First-principles data

1. SiCl* + H* -> HCl* + Si* step on the Rh(100) slab: RPBE//rev-vdW-DF2 (remark: the path's real top is probably higher; probably too high; only an estimate, as no saddle converged; a reactant or product has no intact minimum) ΔE‡ from the separately adsorbed reactants 1.52 eV
2. surface step N2H4* + F* → NH2NH* + HF* on an Ru(0001) slab carrying 11.8 preadsorbed F atoms per nm², 1.02 nm² of surface per periodic cell: rev-vdW-DF2 (remark: this method missed its lab check on clean surfaces' barriers) ΔE‡ from the separately adsorbed reactants 1.07 eV